{"compound": "InGaZnO4 quenched into the amorphous state at 270 K ps⁻¹", "system": "O atom (bonded to 2 In and 1 Ga; to 3 In and 1 Ga without the defect; 3.08 Å from the defect) at an O vacancy (charge +2; the missing O was bonded to 2 In and 1 Ga; nearest metals Ga at 2.1 Å, In at 2.4 Å, In at 2.8 Å, Ga at 3.5 Å and In at 3.8 Å)", "method": "HSE06 on r²SCAN geometries", "remark": "such values missed their lab check; a learned potential made the glass; includes a lasting rearrangement of the glass", "electric quadrupole coupling constant C_Q of the O-17 nucleus [MHz]": 3.69}